Calculated properties

orthorhombic ZnK2SiO4 (Pca21) was studied in a calculation of effective masses (r2SCAN on HSE06's structure, without spin-orbit coupling), where its splitting between the spin-up and spin-down conduction band minima equals 0.00 eV, its energy separation to the next conduction band at the CBM equals 1.10 eV, its smallest energy separation to the next band among states near the valence band maximum equals 0.00 eV, its mh* along the lightest direction equals 13.35 m_e, its hole effective mass in the heaviest direction equals 49.35 m_e and its depth of the highest opposite-spin valence state below the valence band maximum equals 0.00 eV.
Within a calculation of effective masses (r2SCAN on HSE06's structure, without spin-orbit coupling), orthorhombic GaMg2SbN4 (Pmn21) is found to have a splitting between the spin-up and spin-down conduction band minima of 0.00 eV, an energy separation to the next conduction band at the CBM of 2.00 eV, a smallest energy separation to the next band among states near the valence band maximum of 0.02 eV, a mh* along the lightest direction of 0.77 m_e, a hole effective mass in the heaviest direction of 8.63 m_e and a depth of the highest opposite-spin valence state below the valence band maximum of 0.00 eV.
Within DFT (r2SCAN), orthorhombic SnZrTe4 (Cmc21) is found to have a splitting between the spin-up and spin-down conduction band minima of 0.00 eV, an energy separation to the next conduction band at the CBM of 0.00 eV, a smallest energy separation to the next band among states near the valence band maximum of 0.30 eV, a mh* along the lightest direction of 0.22 m_e, a hole effective mass in the heaviest direction of 0.88 m_e and a depth of the highest opposite-spin valence state below the valence band maximum of 0.00 eV.
Within a calculation of effective masses (r2SCAN on HSE06's structure, without spin-orbit coupling), orthorhombic HgMg2S3 (Fdd2) is found to have a splitting between the spin-up and spin-down conduction band minima of 0.00 eV, an energy separation to the next conduction band at the CBM of 1.12 eV, a smallest energy separation to the next band among states near the valence band maximum of 0.00 eV, a mh* along the lightest direction of 0.84 m_e, a hole effective mass in the heaviest direction of 7.86 m_e and a depth of the highest opposite-spin valence state below the valence band maximum of 0.00 eV.
Within DFT (r2SCAN), LiCaP (Pnma) is found to have a splitting between the spin-up and spin-down conduction band minima of 0.00 eV, an energy separation to the next conduction band at the CBM of 0.54 eV, a smallest energy separation to the next band among states near the valence band maximum of 0.02 eV, a mh* along the lightest direction of 0.28 m_e, a hole effective mass in the heaviest direction of 0.87 m_e and a depth of the highest opposite-spin valence state below the valence band maximum of 0.00 eV.
orthorhombic ordered CdSe0.25S0.75 (Pmn21) was studied in a calculation of effective masses (r2SCAN on HSE06+D3's structure, without spin-orbit coupling), where its splitting between the spin-up and spin-down conduction band minima equals 0.00 eV, its energy separation to the next conduction band at the CBM equals 1.55 eV, its smallest energy separation to the next band among states near the valence band maximum equals 0.00 eV, its mh* along the lightest direction equals 1.00 m_e, its hole effective mass in the heaviest direction equals 1.49 m_e and its depth of the highest opposite-spin valence state below the valence band maximum equals 0.00 eV.
Within a calculation of effective masses (r2SCAN on HSE06's structure, without spin-orbit coupling), tetragonal SnZn2S4 (I-42m) is found to have a splitting between the spin-up and spin-down conduction band minima of 0.00 eV, an energy separation to the next conduction band at the CBM of 1.37 eV, a smallest energy separation to the next band among states near the valence band maximum of 0.00 eV, a mh* along the lightest direction of 1.00 m_e, a hole effective mass in the heaviest direction of 1.03 m_e and a depth of the highest opposite-spin valence state below the valence band maximum of 0.00 eV.
Within DFT (r2SCAN), chalcopyrite SnBeAs2 (I-42d) is found to have a splitting between the spin-up and spin-down conduction band minima of 0.00 eV, an energy separation to the next conduction band at the CBM of 0.60 eV, a smallest energy separation to the next band among states near the valence band maximum of 0.00 eV, a mh* along the lightest direction of 0.30 m_e, a hole effective mass in the heaviest direction of 0.36 m_e and a depth of the highest opposite-spin valence state below the valence band maximum of 0.00 eV.
Ag2SiS3 (P21/c) was studied in a calculation of effective masses (r2SCAN on HSE06's structure, without spin-orbit coupling), where its splitting between the spin-up and spin-down conduction band minima equals 0.00 eV, its energy separation to the next conduction band at the CBM equals 1.20 eV, its smallest energy separation to the next band among states near the valence band maximum equals 0.00 eV, its mh* along the lightest direction equals 1.38 m_e, its hole effective mass in the heaviest direction equals 3.42 m_e and its depth of the highest opposite-spin valence state below the valence band maximum equals 0.00 eV.
cubic ordered Mg0.75Zn0.25O (Pm-3m) was studied in a calculation of effective masses (r2SCAN on HSE06's structure, without spin-orbit coupling), where its splitting between the spin-up and spin-down conduction band minima equals 0.00 eV, its energy separation to the next conduction band at the CBM equals 3.96 eV, its smallest energy separation to the next band among states near the valence band maximum equals 0.00 eV, its mh* along the lightest direction equals 0.92 m_e, its hole effective mass in the heaviest direction equals 0.92 m_e and its depth of the highest opposite-spin valence state below the valence band maximum equals 0.00 eV.
Within DFT (r2SCAN), rhombohedral AlSe (aluminium monoselenide) (R-3m) is found to have a splitting between the spin-up and spin-down conduction band minima of 0.00 eV, an energy separation to the next conduction band at the CBM of 1.33 eV, a smallest energy separation to the next band among states near the valence band maximum of 1.42 eV, a mh* along the lightest direction of 0.19 m_e, a hole effective mass in the heaviest direction of 2.64 m_e and a depth of the highest opposite-spin valence state below the valence band maximum of 0.00 eV.
Within DFT (r2SCAN), rhombohedral GaS (gallium monosulfide) (R-3m) is found to have a splitting between the spin-up and spin-down conduction band minima of 0.00 eV, an energy separation to the next conduction band at the CBM of 1.32 eV, a smallest energy separation to the next band among states near the valence band maximum of 1.49 eV, a mh* along the lightest direction of 0.20 m_e, a hole effective mass in the heaviest direction of 2.09 m_e and a depth of the highest opposite-spin valence state below the valence band maximum of 0.00 eV.
Within a calculation of effective masses (r2SCAN on HSE06's structure, without spin-orbit coupling), orthorhombic Al2InN3 (Cmc21) is found to have a splitting between the spin-up and spin-down conduction band minima of 0.00 eV, an energy separation to the next conduction band at the CBM of 2.41 eV, a smallest energy separation to the next band among states near the valence band maximum of 0.00 eV, a mh* along the lightest direction of 0.83 m_e, a hole effective mass in the heaviest direction of 2.92 m_e and a depth of the highest opposite-spin valence state below the valence band maximum of 0.00 eV.
Within DFT (r2SCAN), Cs2AgBiCl6 double perovskite (Fm-3m) is found to have a splitting between the spin-up and spin-down conduction band minima of 0.00 eV, an energy separation to the next conduction band at the CBM of 1.95 eV, a smallest energy separation to the next band among states near the valence band maximum of 0.63 eV, a mh* along the lightest direction of 0.46 m_e, a hole effective mass in the heaviest direction of 0.46 m_e and a depth of the highest opposite-spin valence state below the valence band maximum of 0.00 eV.
Within a calculation of effective masses (r2SCAN on HSE06's structure, without spin-orbit coupling), triclinic Al3Sr3N5 (P-1) is found to have a splitting between the spin-up and spin-down conduction band minima of 0.00 eV, an energy separation to the next conduction band at the CBM of 1.06 eV, a smallest energy separation to the next band among states near the valence band maximum of 0.10 eV, a mh* along the lightest direction of 1.45 m_e, a hole effective mass in the heaviest direction of 5.70 m_e and a depth of the highest opposite-spin valence state below the valence band maximum of 0.00 eV.
Li2ZnSiO4 (Pmn21) was studied in a calculation of effective masses (r2SCAN on HSE06's structure, without spin-orbit coupling), where its splitting between the spin-up and spin-down conduction band minima equals 0.00 eV, its energy separation to the next conduction band at the CBM equals 2.72 eV, its smallest energy separation to the next band among states near the valence band maximum equals 0.10 eV, its mh* along the lightest direction equals 2.22 m_e, its hole effective mass in the heaviest direction equals 22.78 m_e and its depth of the highest opposite-spin valence state below the valence band maximum equals 0.00 eV.
monoclinic Zn3TeS2 (Cc) was studied in a calculation of effective masses (r2SCAN on HSE06's structure, without spin-orbit coupling), where its splitting between the spin-up and spin-down conduction band minima equals 0.00 eV, its energy separation to the next conduction band at the CBM equals 0.93 eV, its smallest energy separation to the next band among states near the valence band maximum equals 0.09 eV, its mh* along the lightest direction equals 0.28 m_e, its hole effective mass in the heaviest direction equals 2.27 m_e and its depth of the highest opposite-spin valence state below the valence band maximum equals 0.00 eV.
orthorhombic SnAl2O5 (Cmcm) was studied in a calculation of effective masses (r2SCAN on HSE06's structure, without spin-orbit coupling), where its splitting between the spin-up and spin-down conduction band minima equals 0.00 eV, its energy separation to the next conduction band at the CBM equals 1.57 eV, its smallest energy separation to the next band among states near the valence band maximum equals 0.00 eV, its mh* along the lightest direction equals 1.67 m_e, its hole effective mass in the heaviest direction equals 4.89 m_e and its depth of the highest opposite-spin valence state below the valence band maximum equals 0.00 eV.